First-principles data

crystal; symmetry; system; theory; remark; result
NiRuMo2Si2; R3m, no. 160; neutral ruthenium vacancy defect, 24-atom supercell; DFT (PBEsol); -; "density of states within about 0.4 eV of the Fermi level 0.766 states/eV per atom; net spin moment of the cell 0.000 μB; largest spin moment on one atom 0.000 μB"
VInMgCl6; P312, no. 149; neutral chlorine vacancy defect, 27-atom supercell; r2SCAN+rVV10; -; "density of states within about 0.4 eV of the Fermi level 0.202 states/eV per atom; spin polarisation near the Fermi level 99.03 %; net spin moment of the cell 7 μB; largest spin moment on one atom 2.163 μB"
Zn11NiHf; P-1, no. 2; neutral carbon at an interstitial site, 26-atom supercell; hybrid DFT (HSE06); -; density of states within about 0.4 eV of the Fermi level 0.216 states/eV per atom
Al2Mn2LaC; P4/mmm, no. 123; neutral antisite aluminum on the manganese sublattice, 24-atom supercell; r2SCAN+rVV10; -; "density of states within about 0.4 eV of the Fermi level 0.455 states/eV per atom; spin polarisation near the Fermi level 11.15 %; net spin moment of the cell 17.3 μB; largest spin moment on one atom 2.849 μB"
B1 TiC; -; germanium replacing titanium, 1 out of 16; hybrid DFT (HSE06); -; density of states within about 0.4 eV of the Fermi level 0.100 states/eV per atom
K2NiF4-type RuSr2O4; -; yttrium replacing strontium, 1 out of 10; HSEsol; doubtful: this method may have relaxed the cell to another structure than the given one; density of states within about 0.4 eV of the Fermi level 0.311 states/eV per atom
Ti3Hf3Ge2Si; P31m, no. 157; neutral antisite germanium on the titanium sublattice, 27-atom supercell; DFT (PBEsol); -; density of states within about 0.4 eV of the Fermi level 0.582 states/eV per atom
Al9CuAg2; P-3, no. 147; -; HSE12s; -; density of states within about 0.4 eV of the Fermi level 0.303 states/eV per atom
Ir3Co; Pmmm; -; N12; -; "density of states within about 0.4 eV of the Fermi level 1.216 states/eV per atom; spin polarisation near the Fermi level -6.27 %; largest spin moment on one atom 1.126 μB"
Ga6InCd2Zn3Sr3; C2, no. 5; -; DFT (PBEsol); -; density of states within about 0.4 eV of the Fermi level 0.332 states/eV per atom
Al11ZnTi4; P4mm, no. 99; vanadium replacing titanium (site 1 of 4), 25% V doping; HISS; -; density of states within about 0.4 eV of the Fermi level 0.240 states/eV per atom
Pt2YB2C; I4/mmm, no. 139; neutral carbon self-interstitial, 30-atom supercell; DFT (PBEsol); -; density of states within about 0.4 eV of the Fermi level 0.272 states/eV per atom